Simulation summary

crystal & symmetry & case & method & work function [eV] \\
\hline
Ca5Si3 & I4/mcm & (001) surface, ending in 2 Ca over CaSi2 & r2SCAN meta-GGA & 3.10 \\
colusite Cu$_{13}$Ge$_3$MoS$_{16}$ & - & (100) facet, top layer 2 Cu (out of Cu$_7$Ge), then 8 S & r2SCAN meta-GGA & 5.95 \\
Ca2MnNbO6 & P21/c & (001) surface, ending in Ca2O2 over 2 O & r2SCAN meta-GGA & 2.25 \\
Nd2AuP2O & C2/m & (010) surface, ending in Nd2AuP2O over Nd2AuP2O & r2SCAN meta-GGA & 3.72 \\
Co2MnSn & Fm-3m & (100) surface, ending in half a plane of Co over MnSn & r2SCAN meta-GGA & 4.00 \\
padmaite (PdBiSe) & - & (111) facet, top layer Bi, then Pd & r2SCAN meta-GGA & 4.21 \\
Bi$_2$SnLa$_4$ & I$\bar{4}$2d & (110) facet, top layer a half-occupied layer of La, then Bi & r2SCAN+rVV10 & 2.91 \\
Al$_3$Ca$_2$Si$_4$ & Cmc2$_1$ & (001) facet, top layer Al, then Al and Al & r2SCAN meta-GGA & 3.95 \\